Calculated properties

Compound	Symmetry	Method	Volume [Å³/atom]
TaW5N6	P3m1, No. 156	PBE	12.1